Calculated properties

Q: What does r²SCAN+rVV10 give for layered hexagonal ZnO alloyed with Cd (8.33% of the cation sublattice), flat layers imposed (Zn44Cd4O48 SQS supercell, one configuration, coherent with wurtzite (0001) at -1% biaxial strain)?
A: The average volume per cation is 21.55 Å3, the c/a ratio is 1.485 and the mean in-plane stress (tensile positive) is -18.5 GPa.

Q: What does HSE06 on r²SCAN geometries give for an O atom (neighbours Ga at 1.93 Å (which has 5 O), In at 2.18 Å (6 O), In at 2.20 Å (6 O), In at 2.23 Å (5 O); 3.97 Å from the defect) at an O vacancy with one H 2.0 Å away (charge -1; as H on metal; the missing O was bonded to 3 In; the metals nearest to the vacant site are In at 1.7 Å, In at 1.7 Å, In at 2.2 Å, Ga at 3.6 Å and Ga at 3.6 Å) in amorphous In-Ga-Zn oxide (In:Ga:Zn = 3:1:2) (remark: such values missed their lab check; a learned potential made the glass; metals trap two of the electrons, and in HSE06 such forms are almost never as stable as charge +1)?
A: The ¹⁷O quadrupole coupling constant (C_Q) is -3.19 MHz and the EFG tensor asymmetry is 0.51.

Task: estimate the r2SCAN result for an O atom (bonded to 3 In and 1 Zn; 3.89 Å from the defect) at an O vacancy with one H 2.2 Å away (charge -1; as H on metal; the missing O was bonded to 2 Ga and 1 Zn; the metals nearest to the vacant site are Ga at 1.6 Å, Ga at 1.6 Å, Zn at 2.1 Å, Ga at 3.2 Å and Zn at 3.4 Å) in InGaZnO4 quenched into the amorphous state at 3 K ps⁻¹ (remark: such values missed their lab check; a learned potential made the glass; metals trap two of the electrons, and in HSE06 such forms are almost never as stable as charge +1).
Answer: ¹⁷O quadrupole coupling constant (C_Q) 2.40 MHz and EFG tensor asymmetry 0.89

Task: estimate the B3LYP-D4/C-PCM result for the second intermediate in the aqueous cleavage of the Si-Si bond of Si(SiH3)2F-SiH3 (a cluster model of silicon) by F⁻ with NH4⁺ (3 further explicit waters, etchant at 1 mol/L, its parts already together, associative path; at this point: with the bond broken and a new group on the center).
Answer: internuclear distance of the scissile Si–Si bond to the leaving group 4.070 Å

Task: estimate the RPBE//r²SCAN+rVV10 result for the reaction O(surface) + H2S(g) → S(surface) + H2O(g) on initially bare α-Al2O3(1-102), after replacing 8.2 O per nm² by S (1.22 nm² cell) (remark: not checked against measurements; a rebuilt layer, which a real surface needn't reach).
Answer: avg. reaction energy, zero to current coverage 0.42 eV and average reaction energy from 6.6 per nm² to this coverage 0.47 eV

Task: estimate the r²SCAN+rVV10 result for beryllium-doped ZrO2 in the polar Pca2_1 phase, Be on 3.12% of cation sites with compensating V_O on 1.56% of O sites (film orientation (111), biaxial strain +2%, one Zr31BeO63 SQS, switching path: uniform, polar ↔ spacer layer swap) (remark: not checked against measurements).
Answer: ferroelectric switching energy barrier 26.9 meV per formula unit, end-point energy difference of the switching path (final minus initial) at fixed dopant arrangement -0.3 meV per formula unit, half of the polarisation reversal 2P_s along the c-axis 39.5 μC/cm² and spontaneous polarization Ps perpendicular to the film plane 22.6 μC/cm²

Task: estimate the rev-vdW-DF2 result for a single Hf-for-Al substitution 2.1 Å under the mixed Al–Ru termination of RuAl(110) (remark: this method missed its lab check on pure metals).
Answer: Hf-for-Al substitution energy vs. solid hafnium and aluminum -0.50 eV and energy of the impurity at this site relative to the same kind of site 4.2 Å deep (negative means more stable here) -0.08 eV

Task: estimate the HISS result for H interstitial in amorphous In-La-O (In:La = 5:1) (EF at the CBM, referenced to ½H2) (remark: a learned potential made the glass; not checked against measurements; some of its traps are shallow in r2SCAN, and may ionise in a larger cell).
Answer: standard deviation of the defect formation energy across sites (q = -1) 0.40 eV

Task: estimate the r2SCAN result for F-43m CdTe containing 2.3×10²⁰ cm⁻³ of P_Te defects (1.56% of Te sites) (neutral dopant superlattice, r2SCAN+rVV10 cell parameters of the undoped host) (remark: not checked against measurements).
Answer: mean Δa/a0 (free cell) -0.179 %, linear lattice dilation per unit dopant density -7.91 Å3 and calculated bandgap shift caused solely by the dopants' lattice strain 0.017 eV

Task: estimate the transition-state theory on rev-vdW-DF2 with r²SCAN+rVV10's prefactor result for a single Cr adatom on bare monoclinic ZrO2(-111) (remark: the same calculation in r2SCAN+rVV10 missed its lab check on barriers; assumes that the spin changes freely along the path).
Answer: jump rate per path along the easiest diffusion direction at 25 °C 0.092 s⁻¹, jump rate per path along the easiest diffusion direction at 100 °C 81 s⁻¹, jump rate per path along the easiest diffusion direction at 250 °C 190000 s⁻¹ and jump rate per path along the easiest diffusion direction at 400 °C 1.4e+07 s⁻¹

Task: estimate the harmonic transition-state theory on r²SCAN+rVV10//rev-vdW-DF2 result for the reaction CH3CH2I* → CH2CH2I* + H* on Mo(110) precovered with 1.1 PhMe per nm² (1.75 nm² cell) (remark: the same calculation in rev-vdW-DF2 missed its lab check on clean surfaces' barriers; an adsorbed state may be short-lived; the path may rise further; only an estimate, as no saddle converged; further bonds break past the saddle).
Answer: log₁₀(k_−1/s⁻¹), reverse step, per site with θ = 1 for each reacting adsorbate, T = 300 °C 12.0

Q: What does HSE06 give for Ge_Cd in sphalerite-type CdTe (minimum-energy configuration at every charge state) (remark: not checked against measurements)?
A: The defect level E(+1/0) − Ev, hydrostatic strain with ΔV/V₀ = -1.5% is 0.734 eV, the defect level E(+1/0) − Ev, hydrostatic strain with ΔV/V₀ = +1.5% is 0.706 eV, the (+1/0) charge transition level above the VBM at -2% biaxial strain in the (001) plane is 0.673 eV, the (+1/0) charge transition level above the VBM at +2% biaxial strain in the (001) plane is 0.612 eV, the defect level E(+1/0) − Ev, uniaxially stressed along [110] to -1% strain is 0.682 eV and the defect level E(+1/0) − Ev, uniaxially stressed along [110] to +1% strain is 0.691 eV.

Q: What does r²SCAN-D4/SMD//B3LYP-D4 give for H3PO4-assisted hydrolysis of the Si–O bond in Si(OH)2F-OH in water (with 3 extra explicit water molecules and 1 M etchant, via an associative route) (remark: this method missed its lab check)?
A: The Gibbs free energy of the reactant complex relative to the separated reactants at 25 °C is 7.4 kJ/mol, the relative Gibbs energy of TS1 (Si-O formation, 25 °C, separated reactants taken as zero) is 30.2 kJ/mol, the ΔG of the first intermediate (adduct) vs. separated reactants at 25 °C is 26.3 kJ/mol, the G_rel of intermediate 2 (adduct, 25 °C, reference: reactants at infinite separation) is 37.5 kJ/mol, the ΔG(TS3, H transfer) vs. separated reactants at 25 °C is 41.4 kJ/mol and the Gibbs energy ΔG at 25 °C of the third intermediate (an adduct) referenced to infinitely separated reactants is 26.2 kJ/mol.

Task: estimate the r²SCAN on HSE06 geometries result for the Cl_C-P_Si associate in 4H-SiC (P6_3mc) (4H polytype, charge +1, spin 1/2, on the hexagonal site of C and the hexagonal site of Si, about Cs symmetry, nucleus: C with 4 Si at 1.86 to 1.89 Å, 4.39 Å from the atom with the most spin, mean of 2 alike) (remark: in a test radical the isotropic part was over 25% off the all-electron value).
Answer: isotropic ¹³C hyperfine coupling constant 23.7 MHz and axial component b of the carbon-13 hyperfine tensor (A∥ = a + 2b) 1.07 MHz

Task: estimate the r2SCAN result for C on O's site with added H near the interface of amorphous Al2O3 on amorphous In3GaZn2O8 (0.3 Å into the amorphous Al2O3 from interface 1) (remark: one site in one model; includes a wider rearrangement of the stack; an unsure charge correction; the passivant doesn't stay bonded at the defect; not checked against measurements).
Answer: H binding energy relative to interstitial H 5.3 Å into a-In3GaZn2O8, positive if bound, EF at the VBM of a-In3GaZn2O8 -0.58 eV, Eb (positive if bound) vs. interstitial H 5.3 Å into amorphous In3GaZn2O8, EF at mid-gap of amorphous In3GaZn2O8 -0.58 eV and EB, positive when bound, relative to interstitial H 5.3 Å deep in amorphous In3GaZn2O8, EF = E_CBM of amorphous In3GaZn2O8 -0.58 eV

Q: What does HSE06 give for Ca+Ta co-substituted HfO2 with the tetragonal P42/nmc structure (cation-site fractions: 3.12% Ca, 6.25% Ta) (zero pressure, one Hf29Ta2CaO64 SQS) (remark: not checked against measurements; the tetragonal cell is distorted, and is tetragonal only on average)?
A: The shortest edge length of the pseudo-cubic unit cell is 5.086 Å, the second-longest pseudocubic lattice parameter is 5.091 Å and the maximum pseudocubic lattice parameter is 5.149 Å.

Task: estimate the HSE06 result for Hf on Si's site next to Sn on Si's site in alpha-quartz SiO2 (P3221) (charge +1, spin 1/2, about C1 symmetry, nucleus: O with 1 Sn at 2.01 Å and 1 Hf at 2.28 Å, with the most spin).
Answer: ¹⁷O A-tensor eigenvalue of smallest magnitude 86.7 MHz, ¹⁷O HFC principal value Aii (second largest in magnitude) 92.7 MHz, largest-magnitude principal value of the ¹⁷O hyperfine tensor -312 MHz and core-polarisation term of the isotropic ¹⁷O HFCC 116 MHz

Task: estimate the binary-encounter-Bethe (BEB) theory on G0W0 levels//ωB97X-D3(BJ) result for gaseous NHtBu (name: tert-butylaminyl radical) (remark: not checked against measurements).
Answer: electron-impact total ionization cross section (TICS) at 100 eV 13.5 Å², electron-impact total ionization cross section (TICS) at 200 eV 10.7 Å², electron-impact total ionization cross section (TICS) at 500 eV 6.26 Å² and electron-impact total ionization cross section (TICS) at 1000 eV 3.79 Å²

Q: What does HSE06-D3(BJ) on r²SCAN+rVV10 geometries give for a two-layer MoSSe stack with atomic planes Se, Mo, S, S, Mo, Se from bottom to top, under interlayer sliding from AbA BcB into AbA CaC stacking (layers pressed together at 2 GPa, registry given from bottom to top, anions as capital letters) (remark: not checked against measurements)?
A: The change in the electrostatic potential step (top vacuum minus bottom vacuum) is 181.1 mV and the switchable 2D polarization (half the absolute change in out-of-plane dipole moment per unit area) is 0.802 pC/m.

Q: What does transition-state theory on r²SCAN+rVV10 with PBEsol's prefactor give for isolated Cu(ads) at step B (triangular microfacet) of Ti(0001) (remark: this method missed its lab check on barriers; the prefactor is assumed, and may be tenfold off)?
A: The rate constant k(25 °C) per path for descent of the step by the exchange mechanism is 5.3e+07 s⁻¹, the rate constant k(100 °C) per path for descent of the step by the exchange mechanism is 4.3e+08 s⁻¹, the rate constant k(250 °C) per path for descent of the step by the exchange mechanism is 4.6e+09 s⁻¹ and the rate constant k(400 °C) per path for descent of the step by the exchange mechanism is 1.7e+10 s⁻¹.

Task: estimate the result of a collision-limit estimate on ωB97M(2)//PBE0-D3(BJ) for the gas-phase reaction [B(SiH3)3]2 → 2 B(SiH3)3 (remark: not checked against measurements).
Answer: upper bound on log10(k∞/s⁻¹) at 200 °C -4.4, upper bound on log10(k∞/s⁻¹) at 300 °C -0.1 and upper bound on log10(k∞/s⁻¹) at 400 °C 2.8

Q: What does r²SCAN on r²SCAN+rVV10 geometries give for the reaction Al-N + H2 → Al-H + H-N of one molecule with one Al-N bond in amorphous-phase Al3O3N (site: 1.93 Å Al–N bond selected for low product energy, Al coordinated by 2 O and 2 N, leaving N by 4 Al, angles to the bond 100°, 107° and 107°) (remark: barely checked against measurements; a learned potential made the glass; other bonds change too; probably about 0.2 eV too low, to judge by coupled cluster on molecules; the search is unsure in glasses with a metal)?
A: The energy of the transition state with respect to the separated reactants (free molecule and glass) is 2.51 eV and the transition-state energy above the molecule's lowest state beside the bond is 1.10 eV.

Q: What does r²SCAN on r²SCAN+rVV10 geometries give for a surface Ga atom (bonded to 3 As, and to C of the adsorbate; 0.1 Å below the adsorbate-free surface's top heavy atom) beside the adsorbed product of the step AlMe3 → AlMe2* + Me* on clean GaAs(110) slab (adsorbed at a surface density of 0.74 × 10¹⁴ per cm²) (remark: the product may have lower forms)?
A: The Bader charge on Ga in the ground state is 0.90 e and the Ga Bader charge (core-hole state, incl. hole charge) is 0.89 e.

Task: estimate the PBEsol result for diffusion of the pair of substitutional As and a vacancy on Si sites along the coincidence interface of C54 TiSi2(001) with Si-terminated 3C-SiC(111) (3:7 commensurate surface cells, twist angle 10.7°, in-plane strains of 1.6% and 1% in SiC, axes chosen so that a < b < c) (remark: the same calculation in r2SCAN missed its lab check; an idealized interface).
Answer: energy barrier to migration along [110] 1.80 eV, migration activation energy in-plane, at right angles to [110] 1.80 eV, excess migration barrier over bulk for the easiest direction 1.02 eV and migration barrier in the easiest direction minus the bulk's, plus the segregation energy -0.87 eV

Task: estimate the RPBE result for an isolated Zr adatom on Pt(111) (remark: the same calculation in r2SCAN+rVV10 missed its lab check on metal adatoms).
Answer: adsorption energy relative to the free atom (negative = bound) -7.438 eV

Q: What does r²SCAN ΔSCF on r²SCAN+rVV10 geometries give for a surface Ni atom (bonded to 2 H and 9 Ni; 0.1 Å above the adsorbate-free surface's top heavy atom) beside the adsorbed product of the step H2 → H* + H* (H2 dissociates at a bond to H) on bare Ni(111) (coverage 1.20 per nm²) (remark: the product may have lower forms; about the mean of a spin-split line)?
A: The EB(Ni 2p3/2) − EB(substrate Ni 2p3/2) is -0.06 eV, the Ni 2p3/2 XPS shift due to initial-state effects, measured from the substrate's own peak is -0.41 eV and the final-state term of ΔEB(Ni 2p3/2) relative to the substrate peak is 0.35 eV.

Task: estimate the r²SCAN+rVV10 result for the band of the antisymmetric Si-N stretch of NH bonded to two Si (one mode per cell) at the reacting site after the step N-H* + SiHCl3 → N-SiHCl2* + HCl on β-Si3N4(0001) with 6.0 NH2/nm² and 6.0 NH/nm² (1.5 nm² per periodic cell) (remark: such values missed their lab check in r2SCAN+rVV10; the product may have lower forms).
Answer: harmonic normal-mode frequency 1003 cm-1

Task: estimate the LAK on r²SCAN geometries result for an H atom (neighbours Zn at 1.64 Å (which has 3 O), In at 2.07 Å (4 O); nearest O at 2.56 and 2.57 Å) at interstitial H (charge -1; as H on metal; nearest metals Zn at 1.6 Å, In at 2.1 Å, In at 2.6 Å, In at 3.0 Å and In at 3.4 Å) in amorphous phase of In-Ga-Zn-O with 2:1:2 cation stoichiometry (remark: such values missed their lab check, which had only other elements; a learned potential made the glass; usually not the lowest form at this charge).
Answer: electric quadrupole coupling constant C_Q of the ²H nucleus 0.039 MHz and EFG tensor asymmetry 0.75

Q: What does r²SCAN+rVV10 + harmonic transition-state theory on rescaled rev-vdW-DF2 geometries and vibrations give for inward hydrogen diffusion at Al3Ti(110) (Al-terminated) (1.4 × 10¹⁴ H atoms/cm², from the preferred subsurface site in the top 2.15 Å to the preferred site 2.15–5 Å deep, tunneling not included) (remark: not checked against measurements)?
A: The log10 k (k in s⁻¹) at 200 °C is 10.7, the log10 k (k in s⁻¹) at 300 °C is 11.1 and the log10 k (k in s⁻¹) at 400 °C is 11.4.

Task: estimate the optB88-vdW on rev-vdW-DF2 geometries result for an ordered monolayer of the sulfonic acid C10H5F17O3S (R-SO3H → RSO3* + H*, R = 1H,1H,2H,2H-perfluorodecyl, H* on a surface anion) on bare AlN(10-10) (remark: not checked against measurements; a small difference, which magnifies errors).
Answer: reaction energy per additional molecule as coverage goes from 2.16 to 2.59 nm⁻² (negative if favourable) -6.2 eV and reaction energy per additional molecule as coverage goes from 2.59 to 3.24 nm⁻² (negative if favourable) -6.6 eV

Q: What does r²SCAN+rVV10//rev-vdW-DF2 give for CH3I* on tetragonal MoSi2(110) (Mo/Si termination) (remark: the same calculation in rev-vdW-DF2 missed its lab check on binding energies)?
A: The Gibbs adsorption energy within the harmonic approximation at 200 °C and 10 Pa is 0.07 eV, the Gibbs adsorption energy within the harmonic approximation at 300 °C and 10 Pa is 0.29 eV and the Gibbs adsorption energy within the harmonic approximation at 400 °C and 10 Pa is 0.51 eV.

Q: What does ωB97M-V/SMD//B3LYP-D4 give for the aqueous oxidation of the Si-Ge bond of SiH2(GeH3)-GeH3 (a cluster model of SiGe) by HO2⁻ (no further explicit waters, etchant at 1 mol/L, multistep oxidation) (remark: this method missed its lab check; another path, with a much lower barrier, may be taken instead; with so few waters the barrier may be far off; ωB97M-V's barriers for Ge and SiGe are far above those from measured etch rates)?
A: The gas-phase ΔEel part of the activation Gibbs energy at 25 °C is 29.8 kJ/mol, the continuum solvation contribution to the Gibbs energy of activation at 25 °C is 5.4 kJ/mol, the zero-point energy contribution to the Gibbs free energy of activation at 25 °C is -3.6 kJ/mol, the thermal enthalpy contribution to the Gibbs free energy of activation at 25 °C is -1.7 kJ/mol and the entropic contribution (−TΔS‡) to the Gibbs free energy of activation at 25 °C is 4.0 kJ/mol.